DFT results

We ran DFT-PBEsol on SnGeSi4 (I-4m2) (remark: without LO-TO splitting) and found that its maximum zone-center phonon frequency (no LO-TO splitting) is 462 1/cm.